Computed values

an isolated neutral Li–Hf atom pair (lowest-energy state found, separate α and β spatial orbitals) was studied in scalar-relativistic MP2 (remark: unlike r2SCAN's), where its N↑ − N↓ at 0.45 Å separation equals 1 and its N↑ − N↓ at 1.8 Å separation equals 1.
Within r²SCAN+rVV10, the reaction O-H* + SiMe3(OEt) → O-SiMe2(OEt)* + CH4 (first ligand exchange) on non-crystalline SiO₂ with 4.1 surface OH per nm² (1.45 nm² supercell) (remark: one patch of a glass that a learned potential made; the saddle covers only part of the step) is found to have a R(H-C) in the transition-state geometry, new bond of 1.22 Å, a R(Si-O) in the transition-state geometry, new bond of 3.15 Å, a d(O–H) at the TS (bond cleaved) of 1.50 Å, a d(Si–C) at the TS (bond cleaved) of 2.10 Å and a lower limit of the transition-state imaginary frequency of 315 cm^-1.
Within r²SCAN, an O atom (bonded to 1 In, 1 Ga and 1 Zn; 3.14 Å from the defect) at interstitial H (charge -1; as a hydroxyl; nearest metals Zn at 2.3 Å, In at 2.5 Å, In at 2.8 Å, Zn at 2.8 Å and Ga at 3.1 Å) in amorphous In-Ga-Zn oxide (In:Ga:Zn = 1:1:2) (remark: such values missed their lab check; a learned potential made the glass; it may ionize in a larger cell; metals trap two of the electrons, and in HSE06 such forms are almost never as stable as charge +1; includes a lasting rearrangement of the glass) is found to have a ¹⁷O quadrupole coupling C_Q (eQV_zz/h) of 5.13 MHz and a η (EFG) of 0.39.
an Ga atom occupying an Ta site in amorphous TaN (averaged over sites) was studied in r²SCAN (remark: not checked against measurements; a learned potential made the glass; only 1 site gave a value; sites were chosen for an easy hop of the host's atom), where its binding energy to a neighboring Ta vacancy (positive = attractive) equals 0.41 eV and its Q − Q_self for the vacancy hop, with Ta as the self-diffusing atom (barrier difference less binding) equals -1.82 eV.
SiHCl adsorbed on Si-terminated ZrSi2(021) (axes c < a < b) was studied in rev-vdW-DF2 (remark: some starts fell apart, so it may be short-lived), where its minimum Si(ads)-Si(surf) bond distance equals 2.41 Å, its nearest surface Zr distance from adsorbate Si equals 3.31 Å, its Si–H bond distance in the adsorbate equals 1.50 Å and its Si–Cl bond distance in the adsorbate equals 2.11 Å.
Ca5 Ir1 [Pnma] (r2SCAN-optimized geometry with lattice parameters c < a < b) was studied in r²SCAN+SOC + Boltzmann transport with a constant mean free path (remark: the same calculation in r2SCAN missed its lab check), where its 295 K Hall concentration (unsigned, from the mean Hall coefficient) equals 1.14 ×10²² cm⁻³ and its 295 K Hall mobility per nm of MFP equals 1.71 cm²/Vs.
Within ωB97M-V//ωB97X-D3(BJ), the gas-phase dissociation AsH(NMe2)⁻ → As(NMe2) + H⁻ (remark: not checked against measurements; a ground state's spin is unsure) is found to have a dissociation energy at 0 K of 3.09 eV.
substitutional As at the Si site 4.4 Å below the Co/Si-terminated CoSi(100) surface was studied in RPBE on rescaled rev-vdW-DF2 geometries (remark: the same calculation in rev-vdW-DF2 missed its lab check on pure metals; the clean slab may be magnetic), where its ΔE_sub (As from AsH₃(g) − 3/2 H₂(g), Si to Si(s)) equals 1.09 eV.
As-for-Si substitution at the (111) twin interface in MnP-type NiSi (solute coverage of one atom per 1.14 nm²) was studied in GGA-PBEsol (remark: not checked against measurements; the cut leaves faces that lie above the crystal's plain ones), where its solute-induced change in the work of separation per solute atom in the Rice-Wang model, solute staying where cleavage leaves it (negative = embrittling) equals -0.65 eV.
Within HSE06, Cu_{Ge} in Ge-I (total magnetization (μB): 1 for q = -2, 0 for q = -3) (remark: from an extrapolated curve; such barriers missed their lab check, and real ones can be far lower) is found to have a classical hole capture barrier at charge -3 from the configuration coordinate diagram of 1.28 eV.
the N_O defect in a-In-Ga-Zn-O with a cation ratio of In:Ga:Zn = 2:1:2 (where the removed O had bonds to Ga (1.94 Å), Zn (1.98 and 1.99 Å) and In (2.22 Å)) was studied in r²SCAN (remark: a learned potential made the glass; not checked against measurements, and a related check on crystals missed; a single hole may be bound too weakly; one site in one model; includes a lasting rearrangement of the glass), where its effective correlation energy U_eff equals -0.11 eV.
Within r²SCAN, an In atom (bonded to 5 O; 3.52 Å from the defect) at an O vacancy (charge +2; the missing O was bonded to 1 Ga and 3 Zn; nearest metals Zn at 1.8 Å, Ga at 2.0 Å, Zn at 2.8 Å, Zn at 2.8 Å and In at 3.5 Å) in low-density amorphous InGaZnO₄ (5.24 g/cm³) (remark: not checked against measurements; a learned potential made the glass; includes a lasting rearrangement of the glass; without the cell's charged background, about 0.2 eV higher per unit of positive charge; with the core hole its sign may differ) is found to have an initial-state In 1s core-level binding energy shift relative to the In average in the defect-free film of -0.23 eV and an initial-state In 1s core-level shift (CLS) from the same atom's binding energy in the pristine structure of -0.19 eV.
Within BEEF-vdW on rescaled rev-vdW-DF2 geometries, inward diffusion of H at the Ni-terminated δ-Ni2Si(100) surface (axes b < a < c, 1.9 H atoms/nm², from its most stable site on the surface to that up to 2.15 Å deep) (remark: not checked against measurements) is found to have an overall ΔE‡ (no ZPE correction) of 1.06 eV.
Within r²SCAN+rVV10//rev-vdW-DF2, CO* → C* + O* on CO-precovered Mo(110) (7.1 CO/nm²) (supercell area of 1.12 nm²) (remark: the same calculation in rev-vdW-DF2 missed its lab check on clean surfaces' barriers; the barrier may be too high, as the path starts above the reactants' lowest state; any barrier to entering the layer is left out) is found to have a transition-state level on the energy profile, with the gas-phase reactant as zero of -0.59 eV.
Within r²SCAN+rVV10//rev-vdW-DF2, the reaction HCO* → CH* + O* on Si-terminated CoSi2(111) (remark: not checked against measurements) is found to have a reaction energy at infinite separation of the adsorbed species of 0.28 eV.
the gas-phase ion-pair formation e⁻ + BH(NEtMe) → BH⁻ + NEtMe⁺ (rearranged) + e⁻ was studied in B2GP-PLYP-D3(BJ)//ωB97X-D3(BJ) (remark: not checked against measurements), where its reaction threshold energy from thermochemistry at 0 K equals 9.74 eV.
Within r²SCAN, F_{C} in 4H-SiC [P6₃mc] (at a cubic (k) C lattice site, total spin moment 0 μB in the +1 charge state and 1 μB in the 0 charge state) (remark: this method missed its lab check) is found to have a trap level E_t − E_v (0/+) of 2.41 eV and a trap depth E_c − E_t (0/+) of 0.20 eV.
Within r²SCAN+rVV10, the reaction WF6 → WF5* + F* on non-crystalline HfO₂ with 6.7 surface OH groups per square nanometer (surface cell area 1.19 nm²) (remark: one patch of a glass that a learned potential made; other bonds change too) is found to have a W–O separation at the saddle point for the bond that forms of 1.80 Å, a F–Hf separation at the saddle point for the bond that forms of 1.99 Å, a d_TS(W–F) of the bond cleaved in the reaction of 2.78 Å and a TS imaginary frequency (lower bound) of 57 cm^-1.
Within harmonic transition-state theory on r²SCAN+rVV10//rev-vdW-DF2, the reaction CH2C(C)CH2* → CH2C(C)CH* + H* on Si-terminated tetragonal MoSi2(112) (remark: the same calculation in rev-vdW-DF2 missed its lab check on barriers; the surface itself rearranges) is found to have a decadic logarithm of the forward rate coefficient in s⁻¹ at 200 °C of 0.2, a decadic logarithm of the forward rate coefficient in s⁻¹ at 300 °C of 2.2, a decadic logarithm of the forward rate coefficient in s⁻¹ at 400 °C of 3.7 and a log10 of the reverse rate coefficient in s⁻¹ per surface site at 300 °C, for unit coverages of the reacting species of -0.2.
Within r²SCAN+rVV10, the reaction Hf* + 4 F* + 2 PMe3(g) → HfF4(PMe3)2(g) at the added Hf atom (originally bonded to 6 F) on HfF₄(100) plus one HfF₄ unit (1.52 nm² supercell) (remark: not checked against measurements) is found to have an overall reaction energy per removed atom of 0.34 eV.
Within LDA, Ca and Ti co-doped wurtzite GaN (16.7% and 16.7% of cation sites, respectively) (stress-free, Ga₃₂Ca₈Ti₈N₄₈ SQS supercell, one configuration) (remark: not checked against measurements) is found to have a lattice parameter a of 3.270 Å and a lattice constant c of 5.195 Å.
An isolated 0.75 nm thick (001) slab of Si1 Ti1 [Pnma] (12 atomic layers, both surfaces Si/Ti-terminated and cleaved 1.13 Å above the next Si/Ti layer) was studied in PBEsol on rescaled r²SCAN geometries (remark: not checked against measurements), where its per-atom excess energy E_exc vs. bulk (0 K) equals 0.521 eV per atom and its (E − E_bulk)/A at 0 K (A the nominal surface area) equals 2.14 J/m².
Within RPBE-D3//r²SCAN+rVV10, PCl3 adsorbed on bare anatase TiO2(101) (coverage 0.86 per nm², intact) (remark: not checked against measurements; at best metastable, as a reacted form is lower in r2SCAN+rVV10) is found to have a binding energy to the surface (negative if bound) of -0.54 eV.
Within HSE06 + Boltzmann transport with a constant relaxation time, H1 Pd1 [Fm3̄m] (r2SCAN-relaxed structure) (remark: the same calculation in r2SCAN missed its lab check on Hall coefficients for a constant mean free path; the lattice has imaginary phonons at 295 K in one or more functionals) is found to have a low-field ordinary Hall constant at 295 K (positive if hole-like) of -0.604 ×10⁻¹⁰ m³/C.
Within HSE06, interstitial N inside the layer in free-standing monolayer 1T-SnSe2 (remark: the same atoms are lower as another defect; not checked against measurements) is found to have a binding energy of the free neutral atom to the sheet (positive if bound) of 2.28 eV.
A N_{O}-P_{Si} pair in Hf1 O4 Si1 [I4₁/amd] (charge -2, Cs symmetry, local vibrational mode: the 3rd highest of 3, in a phonon gap) was studied in HSE06 at r²SCAN's lattice (remark: its lab check passed, but had no case like this), where its harmonic vibrational wavenumber equals 781 cm^-1.
La in place of Si in the a-SiO₂ stack between Ru(0001) electrodes, with an added 1.1 O/nm² (distance 2.8 Å to the electrode's outermost atomic plane, interface 1, bonds to 4 O, 10.5×10¹³ cm⁻²) was studied in LAK (remark: one site in one model; includes another atom's leaving its site), where its change in the electrode's Bader electron count caused by the defect equals -0.31 and its Bader charge of the La atom equals 2.14 e.
Within r²SCAN, V_{Ru}-mediated W_{Ru} diffusion in hexagonal close-packed Ru (path: the lowest for long-range travel) (remark: a rival form or path lies close; the same calculation in PBEsol missed its lab check) is found to have a ΔV_m (> 0 if the migration barrier rises under compression) of 2.9 Å^3, a dE_m/dε for in-plane biaxial strain, (001) plane (ε > 0 in tension) of -81 meV/%, a lowest (signed) strain coefficient of the migration energy among orientations, under uniaxial tension along [100] of -61 meV/% and a maximum strain derivative of the migration barrier over orientations, uniaxial stress along [100] (tensile strain positive) of 25 meV/%.
Within r²SCAN, an In atom (neighbours O at 2.06, 2.10, 2.11, 2.12 and 2.29 Å; nearest metal Ga at 3.06 Å; 2.41 Å from the defect) at an O vacancy (charge +2; the missing O was bonded to 3 In and 1 Zn; nearest metals In at 2.4 Å, In at 2.5 Å, In at 2.6 Å, Zn at 2.8 Å and In at 3.5 Å) in a-In–Ga–Zn–O with cation ratio In:Ga:Zn = 3:1:2 (remark: not checked against measurements; a learned potential made the glass; without the cell's charged background, about 0.2 eV higher per unit of positive charge; with the core hole its sign may differ) is found to have an initial-state In 1s core-level binding energy shift relative to the In average in the defect-free film of -0.03 eV and an initial-state In 1s core-level shift (CLS) from the same atom's binding energy in the pristine structure of 0.52 eV.
The etch step *Ga + *NH2 + HCl(g) → *Ga-Cl + NH3(g) (HCl turning NH2 into NH3; once the site has reacted with 2 HCl) on clean GaN(101̄0) (cell area 0.99 nm²) was studied in HSE06-D3(BJ)//r²SCAN+rVV10, where its theoretical pre-reaction bandgap of the thin slab with surface states equals 2.95 eV, its highest occupied orbital energy of the initial slab on the absolute vacuum scale equals -7.18 eV, its LUMO level of the slab before the etch step (E_vac = 0) equals -4.23 eV, its theoretical thin-slab band gap including surface states after the reaction step and removal of any gaseous product equals 2.95 eV, its vacuum-aligned highest occupied level of the product slab, free of gaseous products equals -7.58 eV and its position of the slab's lowest empty electronic level after the step and loss of any gaseous product (vacuum level set to zero) equals -4.63 eV.
the gas-phase dissociative ionization e⁻ + GeH2(NH2)2 → GeH2(NH2) + NH2⁺ + 2 e⁻ was studied in CCSD(T)//ωB97X-D3(BJ) (remark: not checked against measurements), where its reaction threshold energy from thermochemistry at 0 K equals 14.77 eV.
The reaction Hf(NEtMe)4 → Hf(NEtMe)3* + NEtMe* (Hf(NEtMe)4 = tetrakis(ethylmethylamido)hafnium) at a full inhibitor layer of butylphosphonic acid (bound by BuPO3H2 → PC4H10O3* + ½ H2; 5.4 per nm²) on clean Cu(111) surface (surface cell area 1.48 nm²) was studied in rev-vdW-DF2//r²SCAN+rVV10 (remark: not checked against measurements; a surface atom is drawn up, over an unknown barrier; from a constrained structure, not a true saddle; its electronic state is in doubt), where its transition-state energy relative to the separated reactants equals 3.14 eV, its energy barrier with respect to the adsorbed state equals 3.67 eV and its inhibitor-induced shift in transition-state energy (inhibited minus uninhibited surface, each at its best site) equals 4.01 eV.